Computed values

hexagonal diamond Si [P63/mmc], +2.4% uniaxial strain along [1-100], other dimensions held / PBEsol / mean distance to the closest neighbouring atom: 2.365 Å / shortest Si nearest-neighbour distance: 2.365 Å / longest Si–neighbour distance in the first coordination sphere: 2.381 Å
AuNaSe [Cmme], in the unit cell of InAuSe / rev-vdW-DF2 / calculated direct band gap: 0.809 eV